DFT results

compound & system & theory & remark & smallest bond length d(Al–O) [Å] & longest Al–O bond [Å] & distance from surface Al to the bonded N atom of the adsorbate [Å] \\
\hline
bare non-crystalline Al2O3 & surface Al atom (bonded to 3 O, and to N of the adsorbate; 0.1 Å below the adsorbate-free surface's top heavy atom) beside intact adsorbed SiMe3(NMe2), 0.90 nm⁻² coverage & r2SCAN+rVV10 & one small patch, and a learned potential made the glass; at best metastable, as a reacted form is lower & 1.70 & 1.81 & 2.01 \\